First-principles data

According to r2SCAN+rVV10, Sc2Y2GaN5 [R-3m] has an electron effective mass m* of 0.30 mₑ. According to r²SCAN, ordered ZnS0.25Se0.5Te0.25 [Pmm2] (pressurized to 2 GPa) has an electron effective mass m* of 0.14 mₑ. According to HSE06, AgGaClBr3 [P1] has an electron effective mass m* of 0.42 mₑ. According to r2SCAN+D3(BJ), AlGaSe2Te [R3m] has an electron effective mass m* of 0.14 mₑ. At the HSE06 level, Al2PAs [Pmn21] (-2.4% uniaxial strain along [010]) shows an electron effective mass m* of 0.32 mₑ. At the LDA level, CsAu2Br3 [Cmcm] shows an electron effective mass m* of 0.33 mₑ. At the r²SCAN level, CdMnSe2 [Cm] (-0.8% biaxial strain in the (001) plane) shows an electron effective mass m* of 0.17 mₑ. According to r²SCAN, ordered Cd0.375Zn0.625S0.75Se0.25 [P3m1] has an electron effective mass m* of 0.17 mₑ. At the vdW-DF-cx level, LuGe3O6H3 [R3m] shows an electron effective mass m* of 0.88 mₑ. According to vdW-DF-C09, C15H15N3O2 [P-1] (remark: doubtful) has an electron effective mass m* of 4.81 mₑ. At the TASK level, silver(I) phosphide (Ag3P) [Pm-3m] shows an electron effective mass m* of 0.30 mₑ. At the r²SCAN level, wurtz-stannite Ag2HgGeS4 [Pmn21] shows an electron effective mass m* of 0.12 mₑ.